{"compound": "HfNiGe", "space_group": "F-43m", "method": "DFT (PBEsol)", "remark": "without LO-TO splitting", "highest optical phonon frequency at Γ [cm^-1]": 250}
{"compound": "Ga3AlO6", "space_group": "R3", "system": "+1.6% biaxial strain in the (0001) plane", "method": "DFT (PBEsol)", "mh* (harmonic average over directions) [mₑ]": 1.671, "strain-induced change in total energy [meV atom⁻¹]": 7.062, "average in-plane stress (tensile positive) [GPa]": 7.399}
{"compound": "Si2CO6", "space_group": "C2", "method": "DFT (PBEsol)", "cell parameter a [Å]": 7.570, "length of lattice vector b [Å]": 4.842, "c-axis lattice parameter [Å]": 5.092, "mass per unit volume [g/cm3]": 2.922, "mean nearest-neighbour (NN) spacing [Å]": 1.488, "β (conventional cell) [°]": 91.17}
{"compound": "AlBN2", "space_group": "P-3m1", "system": "at 1.5 GPa", "method": "PBE+D3(BJ)", "volume per atom [Å³ per atom]": 12}
{"compound": "In2GaAs3", "space_group": "Cc", "method": "DFT (PBE)", "mass per unit volume [g/cm3]": 5.259, "mean nearest-neighbour (NN) spacing [Å]": 2.557, "cell parameter a [Å]": 7.397, "length of lattice vector b [Å]": 12.84, "c-axis lattice parameter [Å]": 7.385, "β (conventional cell) [°]": 109.3}
{"compound": "MgZn3O4", "space_group": "P3m1", "method": "PBE+D4", "mh* (harmonic average over directions) [mₑ]": 0.791}
{"compound": "Zr2MoN3", "space_group": "P-3m1", "method": "SevenNet-0 (machine-learned potential)", "remark": "without LO-TO splitting", "highest optical phonon frequency at Γ [cm^-1]": 479}
{"compound": "CoAu2Cu", "space_group": "C2/m", "system": "-1% biaxial strain in the (100) plane", "method": "RPBE", "net magnetic moment μ [μB per atom]": 0.5}